Relaxed structures from a DFT study of Be on Si's site at the 30° Shockley partial in Si (Fd-3m)

They can include metastable forms and reference structures, such as a clean host or a free molecule. Learned potentials proposed many of the starting structures, and made any amorphous part.

The defect in the perfect supercell (BeSi575), relaxed in r2SCAN:
576
Lattice="20.0042 -18.8602 0 20.0042 18.8602 0 0 0 15.3993" pbc="T T T"
Si 20.005 -16.506 0
Si 22.227 -15.718 0
Si 15.558 -13.366 0
Si 22.225 -13.361 0
Si 17.78 -12.578 0
Si 24.447 -12.574 0.001
Si 11.114 -10.222 -0.001
Si 17.78 -10.219 0
Si 24.447 -10.217 0.001
Si 13.335 -9.435 0
Si 20.002 -9.432 0.001
Si 26.667 -9.431 -0.001
Si 13.336 -7.074 -0.001
Si 20.002 -7.074 0.001
Si 26.675 -7.073 0.004
Si 8.891 -6.289 0
Si 15.558 -6.287 0
Si 22.225 -6.29 0
Si 8.892 -3.929 -0.001
Si 15.558 -3.927 0
Si 22.227 -3.932 0
Si 24.451 -3.15 -0.001
Si 4.447 -3.145 0
Si 11.114 -3.142 0
Si 17.781 -3.142 0
Si 4.447 -0.786 0
Si 11.114 -0.781 0
Si 17.781 -0.782 0
Si 24.45 -0.793 0
Si 37.789 -0.791 -0.001
Si 0.001 -0.003 0
Si 6.669 0.002 0
Si 13.335 0.006 0
Si 20.005 0.001 0
Si 26.672 2.348 -0.001
Si 6.669 2.361 0
Si 13.335 2.369 0
Si 20.003 2.359 0
Si 22.227 3.142 0
Si 35.563 3.132 -0.001
Si 8.891 3.151 0.001
Si 15.557 3.155 0
Si 8.892 5.512 -0.001
Si 15.554 5.518 -0.001
Si 22.226 5.5 0
Si 11.111 6.308 0
Si 17.78 6.295 0.001
Si 24.449 6.284 0
Si 31.118 6.277 -0.001
Si 24.449 8.642 -0.001
Si 20.001 9.433 0
Si 26.672 9.425 -0.001
Si 13.328 9.491 0.002
Si 26.673 11.785 -0.001
Si 15.524 12.556 0.008
Si 22.225 12.572 -0.001
Si 22.229 14.93 -0.001
Si 17.78 15.712 -0.001
Si 18.893 -15.72 1.925
Si 18.892 -13.362 1.925
Si 25.56 -13.359 1.925
Si 14.447 -12.58 1.924
Si 21.114 -12.575 1.926
Si 14.447 -10.22 1.925
Si 21.113 -10.217 1.926
Si 27.784 -10.212 1.923
Si 16.668 -9.432 1.925
Si 23.335 -9.432 1.926
Si 30.006 -9.423 1.923
Si 10.003 -7.076 1.924
Si 16.669 -7.073 1.925
Si 23.334 -7.074 1.927
Si 30.013 -7.063 1.912
Si 12.224 -6.288 1.924
Si 18.891 -6.287 1.926
Si 25.556 -6.294 1.924
Si 32.25 -6.313 1.908
Si 5.558 -3.931 1.924
Si 12.225 -3.928 1.924
Si 18.892 -3.928 1.925
Si 25.563 -3.936 1.923
Si 32.229 -3.948 1.919
Si 27.789 -3.159 1.917
Si 34.45 -3.158 1.918
Si 7.78 -3.144 1.925
Si 14.447 -3.141 1.925
Si 21.115 -3.145 1.925
Si 1.113 -0.788 1.924
Si 7.781 -0.785 1.925
Si 14.447 -0.78 1.925
Si 21.115 -0.787 1.925
Si 27.786 -0.8 1.922
Si 34.455 -0.798 1.924
Si 3.335 -0.001 1.925
Si 10.002 0.003 1.925
Si 16.669 0.006 1.925
Si 23.339 -0.004 1.924
Si 30.012 -0.026 1.916
Si 36.675 -0.007 1.923
Si 30.01 2.339 1.919
Si 3.335 2.356 1.925
Si 10.002 2.364 1.925
Si 16.668 2.366 1.924
Si 23.338 2.354 1.925
Si 36.676 2.352 1.925
Si 5.556 3.144 1.925
Si 18.892 3.147 1.925
Si 25.561 3.137 1.924
Si 32.23 3.13 1.923
Si 12.223 3.153 1.925
Si 12.223 5.515 1.923
Si 18.891 5.505 1.924
Si 25.561 5.495 1.924
Si 32.23 5.492 1.923
Si 7.777 6.29 1.926
Si 14.443 6.302 1.924
Si 21.115 6.288 1.925
Si 27.784 6.278 1.923
Si 21.114 8.646 1.924
Si 27.784 8.638 1.923
Si 14.437 8.666 1.915
Si 16.665 9.437 1.926
Si 23.337 9.428 1.925
Si 30.006 9.424 1.924
Si 16.67 11.796 1.919
Si 23.339 11.786 1.924
Si 18.893 12.572 1.927
Si 25.561 12.57 1.924
Si 18.895 14.93 1.923
Si 21.117 15.715 1.925
Si 20.005 -16.505 3.85
Si 22.227 -15.718 3.85
Si 15.559 -13.363 3.85
Si 11.114 -10.221 3.849
Si 13.335 -9.434 3.85
Si 26.671 -9.431 3.85
Si 13.335 -7.074 3.849
Si 26.673 -7.073 3.848
Si 8.892 -6.29 3.849
Si 15.557 -6.286 3.85
Si 28.899 -6.295 3.843
Si 8.892 -3.931 3.849
Si 15.558 -3.926 3.85
Si 22.227 -3.931 3.85
Si 28.897 -3.936 3.847
Si 35.563 -3.932 3.847
Si 31.121 -3.156 3.844
Si 4.447 -3.145 3.85
Si 11.114 -3.143 3.85
Si 24.451 -3.149 3.848
Si 4.447 -0.787 3.849
Si 11.114 -0.783 3.85
Si 24.45 -0.791 3.849
Si 31.12 -0.797 3.847
Si 37.787 -0.79 3.849
Si 0.001 -0.002 3.849
Si 6.669 0 3.85
Si 13.335 0.005 3.85
Si 26.674 -0.009 3.847
Si 33.342 -0.009 3.847
Si 26.673 2.349 3.848
Si 33.342 2.35 3.849
Si 6.668 2.358 3.85
Si 13.335 2.366 3.85
Si 22.227 3.142 3.85
Si 28.897 3.129 3.846
Si 35.563 3.138 3.849
Si 15.557 3.151 3.85
Si 8.89 5.505 3.85
Si 15.556 5.512 3.849
Si 22.226 5.5 3.85
Si 28.897 5.49 3.847
Si 24.45 6.283 3.85
Si 31.118 6.278 3.849
Si 17.779 8.65 3.849
Si 24.449 8.641 3.849
Si 11.112 8.652 3.848
Si 26.673 9.424 3.85
Si 13.331 11.793 3.85
Si 20.007 11.789 3.85
Si 26.674 11.783 3.849
Si 15.557 12.569 3.848
Si 22.229 14.93 3.849
Si 17.781 15.713 3.848
Si 22.227 -13.36 3.85
Si 17.78 -12.575 3.85
Si 24.448 -12.574 3.85
Si 17.78 -10.217 3.85
Si 24.449 -10.216 3.85
Si 20.002 -9.431 3.851
Si 20.001 -7.073 3.851
Si 22.223 -6.289 3.851
Si 17.78 -3.14 3.85
Si 17.78 -0.781 3.85
Si 20.004 0.001 3.85
Si 20.003 2.359 3.85
Si 8.89 3.146 3.851
Si 11.112 6.293 3.851
Si 17.78 6.292 3.851
Si 13.335 9.435 3.852
Si 20.003 9.432 3.85
Si 22.23 12.572 3.851
Si 18.893 -15.719 5.774
Si 18.893 -13.361 5.775
Si 25.561 -13.359 5.775
Si 14.447 -12.577 5.774
Si 21.115 -12.574 5.775
Si 14.447 -10.218 5.774
Si 21.115 -10.216 5.775
Si 27.783 -10.213 5.775
Si 16.668 -9.431 5.775
Si 23.337 -9.431 5.775
Si 10.003 -7.076 5.774
Si 16.668 -7.072 5.775
Si 23.338 -7.074 5.775
Si 30.005 -7.07 5.775
Si 12.224 -6.288 5.775
Si 18.889 -6.286 5.775
Si 25.562 -6.291 5.775
Si 32.231 -6.292 5.775
Si 5.559 -3.932 5.774
Si 12.225 -3.928 5.775
Si 18.892 -3.927 5.775
Si 25.562 -3.933 5.774
Si 32.229 -3.934 5.772
Si 27.786 -3.152 5.773
Si 7.781 -3.145 5.774
Si 14.447 -3.14 5.775
Si 21.116 -3.144 5.775
Si 34.452 -3.15 5.773
Si 1.113 -0.788 5.774
Si 7.781 -0.786 5.774
Si 14.447 -0.78 5.775
Si 21.116 -0.786 5.775
Si 27.785 -0.794 5.773
Si 34.453 -0.792 5.773
Si 3.335 -0.001 5.774
Si 10.002 0.002 5.775
Si 16.669 0.006 5.776
Si 23.34 -0.003 5.775
Si 30.008 -0.01 5.772
Si 36.675 -0.004 5.774
Si 30.008 2.349 5.773
Si 3.335 2.357 5.774
Si 10.002 2.361 5.775
Si 16.668 2.366 5.776
Si 23.338 2.354 5.774
Si 36.676 2.354 5.774
Si 5.557 3.144 5.775
Si 12.223 3.149 5.776
Si 18.892 3.147 5.776
Si 25.562 3.137 5.774
Si 32.23 3.136 5.774
Si 12.223 5.508 5.776
Si 18.891 5.505 5.776
Si 25.561 5.495 5.774
Si 32.23 5.495 5.774
Si 7.778 6.289 5.776
Si 14.445 6.293 5.777
Si 21.115 6.287 5.775
Si 27.785 6.276 5.774
Si 21.114 8.645 5.775
Si 27.785 8.637 5.774
Si 14.445 8.651 5.777
Si 10.002 9.432 5.776
Si 16.668 9.434 5.776
Si 23.338 9.428 5.775
Si 30.007 9.424 5.774
Si 16.67 11.792 5.775
Si 23.342 11.786 5.774
Si 18.894 12.573 5.775
Si 25.564 12.57 5.774
Si 18.894 14.93 5.774
Si 21.117 15.715 5.774
Si 20.006 -16.504 7.699
Si 22.227 -15.717 7.7
Si 15.559 -13.363 7.699
Si 22.227 -13.36 7.7
Si 17.781 -12.575 7.7
Si 24.449 -12.573 7.7
Si 11.114 -10.221 7.7
Si 17.78 -10.217 7.699
Si 24.449 -10.215 7.7
Si 13.335 -9.433 7.7
Si 20.002 -9.43 7.7
Si 26.672 -9.43 7.702
Si 13.336 -7.073 7.7
Si 20.002 -7.072 7.699
Si 26.674 -7.072 7.701
Si 8.892 -6.29 7.7
Si 15.557 -6.286 7.7
Si 22.224 -6.288 7.699
Si 28.899 -6.293 7.706
Si 8.892 -3.93 7.699
Si 15.558 -3.926 7.7
Si 22.227 -3.931 7.699
Si 28.897 -3.935 7.7
Si 35.563 -3.931 7.7
Si 31.12 -3.153 7.699
Si 4.448 -3.145 7.699
Si 11.114 -3.142 7.7
Si 17.781 -3.14 7.7
Si 24.451 -3.148 7.701
Si 4.447 -0.787 7.699
Si 11.114 -0.782 7.7
Si 17.781 -0.781 7.7
Si 24.451 -0.791 7.699
Si 31.12 -0.795 7.697
Si 37.788 -0.789 7.698
Si 0.001 -0.002 7.699
Si 6.669 0 7.699
Si 13.335 0.006 7.701
Si 20.005 0.001 7.7
Si 26.675 -0.009 7.7
Si 33.342 -0.008 7.699
Si 26.673 2.349 7.699
Si 6.669 2.359 7.7
Si 13.335 2.367 7.702
Si 20.004 2.359 7.7
Si 33.342 2.35 7.698
Si 8.89 3.147 7.7
Si 22.227 3.142 7.7
Si 28.897 3.13 7.7
Si 35.564 3.139 7.699
Si 15.556 3.153 7.703
Si 8.89 5.505 7.701
Si 15.555 5.514 7.705
Si 22.227 5.5 7.7
Si 28.897 5.491 7.7
Si 11.112 6.294 7.701
Si 17.78 6.293 7.702
Si 24.45 6.283 7.7
Si 31.118 6.279 7.7
Si 24.45 8.641 7.699
Si 11.111 8.653 7.704
Si 17.778 8.65 7.703
Si 13.335 9.437 7.704
Si 20.003 9.432 7.7
Si 26.673 9.424 7.699
Si 13.331 11.796 7.701
Si 20.007 11.789 7.699
Si 26.674 11.784 7.699
Si 15.557 12.571 7.702
Si 22.23 12.572 7.698
Si 22.23 14.93 7.698
Si 17.782 15.714 7.699
Si 18.893 -15.719 9.624
Si 18.893 -13.361 9.624
Si 25.561 -13.357 9.625
Si 14.447 -12.579 9.624
Si 21.114 -12.574 9.625
Si 14.447 -10.219 9.624
Si 21.114 -10.217 9.624
Si 27.785 -10.21 9.628
Si 16.669 -9.432 9.625
Si 23.336 -9.431 9.625
Si 30.006 -9.421 9.63
Si 10.003 -7.075 9.625
Si 16.669 -7.072 9.624
Si 23.335 -7.074 9.623
Si 30.012 -7.06 9.637
Si 12.224 -6.288 9.625
Si 18.891 -6.287 9.625
Si 25.557 -6.293 9.626
Si 32.248 -6.306 9.643
Si 5.559 -3.93 9.624
Si 12.225 -3.927 9.625
Si 18.892 -3.928 9.625
Si 25.564 -3.935 9.625
Si 32.228 -3.942 9.622
Si 27.789 -3.157 9.63
Si 34.45 -3.155 9.628
Si 7.781 -3.144 9.624
Si 14.447 -3.14 9.625
Si 21.116 -3.144 9.625
Si 1.114 -0.787 9.623
Si 7.781 -0.784 9.624
Si 14.447 -0.78 9.626
Si 21.116 -0.787 9.625
Si 27.786 -0.798 9.625
Si 34.455 -0.795 9.622
Si 3.336 0 9.624
Si 10.002 0.004 9.625
Si 16.669 0.006 9.626
Si 23.34 -0.003 9.625
Si 30.011 -0.023 9.628
Si 36.676 -0.005 9.624
Si 30.01 2.342 9.627
Si 3.335 2.357 9.624
Si 10.002 2.365 9.626
Si 16.669 2.366 9.627
Si 23.338 2.354 9.624
Si 36.676 2.353 9.623
Si 5.557 3.145 9.624
Si 18.893 3.148 9.626
Si 25.562 3.137 9.624
Si 32.23 3.131 9.624
Si 12.223 3.154 9.627
Si 12.222 5.517 9.629
Si 18.891 5.506 9.627
Si 25.561 5.496 9.624
Si 32.23 5.493 9.624
Si 7.778 6.292 9.625
Si 14.442 6.307 9.632
Si 21.115 6.288 9.625
Si 27.785 6.278 9.625
Si 21.114 8.646 9.626
Si 27.784 8.638 9.625
Si 14.435 8.672 9.642
Si 16.664 9.439 9.627
Si 23.338 9.429 9.624
Si 30.006 9.424 9.625
Si 16.671 11.798 9.63
Si 23.339 11.787 9.624
Si 18.893 12.573 9.623
Si 25.562 12.571 9.624
Si 18.897 14.931 9.623
Si 21.118 15.716 9.623
Si 20.006 -16.504 11.549
Si 22.227 -15.717 11.549
Si 15.558 -13.365 11.549
Si 22.226 -13.36 11.549
Si 17.78 -12.577 11.549
Si 11.114 -10.221 11.549
Si 17.78 -10.218 11.549
Si 24.448 -10.216 11.55
Si 13.335 -9.435 11.55
Si 20.002 -9.432 11.55
Si 13.336 -7.074 11.549
Si 20.003 -7.073 11.549
Si 26.676 -7.071 11.546
Si 8.891 -6.289 11.549
Si 15.558 -6.287 11.55
Si 28.905 -3.953 11.549
Si 8.892 -3.929 11.549
Si 15.559 -3.927 11.55
Si 22.228 -3.932 11.549
Si 4.447 -3.144 11.549
Si 11.114 -3.142 11.55
Si 4.448 -0.785 11.549
Si 11.114 -0.78 11.55
Si 24.451 -0.792 11.549
Si 37.79 -0.789 11.548
Si 0.003 -0.001 11.549
Si 6.67 0.002 11.549
Si 26.675 -0.011 11.55
Si 26.672 2.348 11.549
Si 33.342 2.344 11.549
Si 6.67 2.362 11.549
Si 22.227 3.143 11.55
Si 28.897 3.128 11.55
Si 35.563 3.134 11.549
Si 22.226 5.5 11.55
Si 28.896 5.491 11.549
Si 24.45 6.284 11.549
Si 31.118 6.277 11.549
Si 24.449 8.642 11.549
Si 20.001 9.433 11.55
Si 26.672 9.425 11.549
Si 26.673 11.785 11.549
Si 15.527 12.56 11.543
Si 22.226 12.573 11.549
Si 22.229 14.931 11.549
Si 17.782 15.714 11.548
Si 24.448 -12.573 11.55
Si 26.669 -9.43 11.553
Si 22.226 -6.29 11.55
Si 28.903 -6.317 11.584
Si 35.57 -3.937 11.551
Si 31.138 -3.195 11.575
Si 17.781 -3.141 11.55
Si 24.452 -3.15 11.551
Si 17.781 -0.782 11.55
Si 31.125 -0.818 11.552
Si 13.336 0.007 11.551
Si 20.005 0.001 11.55
Si 33.342 -0.022 11.55
Si 13.335 2.369 11.551
Si 20.004 2.359 11.55
Si 8.891 3.152 11.55
Si 15.557 3.156 11.552
Si 8.892 5.514 11.552
Si 15.554 5.518 11.554
Si 11.112 6.31 11.553
Si 17.78 6.296 11.551
Si 11.115 8.679 11.565
Si 17.776 8.654 11.553
Si 13.325 9.497 11.56
Si 20.002 11.791 11.551
Si 13.279 11.883 11.639
Si 18.893 -15.722 13.474
Si 18.892 -13.363 13.474
Si 25.56 -13.358 13.475
Si 14.447 -12.582 13.474
Si 21.114 -12.576 13.475
Si 14.447 -10.22 13.474
Si 21.114 -10.218 13.475
Si 27.788 -10.208 13.476
Si 16.669 -9.433 13.475
Si 23.336 -9.432 13.475
Si 29.992 -9.384 13.478
Si 10.003 -7.075 13.474
Si 16.669 -7.073 13.474
Si 23.338 -7.074 13.475
Si 30.121 -7.012 13.474
Be 32.217 -6.364 13.481
Si 12.224 -6.288 13.474
Si 18.891 -6.288 13.475
Si 25.562 -6.296 13.475
Si 32.254 -4.058 13.464
Si 5.558 -3.93 13.474
Si 12.225 -3.927 13.474
Si 18.892 -3.929 13.475
Si 25.565 -3.937 13.474
Si 27.792 -3.163 13.473
Si 34.431 -3.178 13.472
Si 7.781 -3.143 13.474
Si 14.447 -3.141 13.475
Si 21.116 -3.145 13.475
Si 1.113 -0.788 13.474
Si 7.781 -0.783 13.474
Si 14.447 -0.78 13.475
Si 21.116 -0.787 13.475
Si 27.785 -0.803 13.473
Si 34.455 -0.807 13.472
Si 3.335 -0.001 13.474
Si 10.003 0.005 13.475
Si 16.67 0.006 13.475
Si 23.339 -0.004 13.474
Si 30.011 -0.029 13.473
Si 36.675 -0.012 13.473
Si 30.009 2.339 13.473
Si 36.675 2.349 13.473
Si 3.334 2.357 13.474
Si 10.003 2.367 13.475
Si 16.669 2.366 13.475
Si 23.338 2.354 13.474
Si 5.556 3.144 13.475
Si 18.893 3.148 13.475
Si 25.561 3.137 13.474
Si 32.23 3.127 13.473
Si 12.223 3.156 13.475
Si 12.223 5.522 13.475
Si 18.891 5.506 13.475
Si 25.56 5.496 13.474
Si 32.23 5.491 13.474
Si 7.776 6.293 13.476
Si 14.442 6.314 13.476
Si 21.115 6.289 13.475
Si 27.784 6.278 13.474
Si 21.113 8.646 13.475
Si 27.784 8.638 13.474
Si 14.43 8.684 13.477
Si 16.661 9.445 13.476
Si 23.337 9.429 13.474
Si 30.006 9.424 13.474
Si 16.653 11.805 13.475
Si 23.338 11.787 13.474
Si 18.882 12.572 13.474
Si 25.561 12.571 13.474
Si 18.894 14.93 13.473
Si 21.116 15.715 13.474
Si 13.277 11.872 15.307
Si 28.902 -6.319 15.367
Si 28.905 -3.955 15.395
Si 35.567 -3.941 15.394
Si 31.14 -3.204 15.366
Si 31.126 -0.825 15.39
Si 26.674 -0.011 15.397
Si 33.341 -0.024 15.395
Si 33.342 2.342 15.397
Si 28.896 3.128 15.397
Si 28.896 5.49 15.398
Si 11.116 8.676 15.388
Si 17.775 8.654 15.398
Si 20.001 11.791 15.397
